compound, space group, method, remark, formation energy referenced to the C2/m phases of TeSe2 and NbSe2 [meV atom⁻¹]
NbTe3Se8, C2/m, r2SCAN+D3(BJ), doubtful: the cell and its end members may not have kept one structure, 29.73